Simulation summary

- CuAg3La4 (No. 123): HSE03 theoretical band-gap energy 0.00 eV
- GaHf4AsN2 (No. 187): GGA-PBEsol theoretical band-gap energy 0.00 eV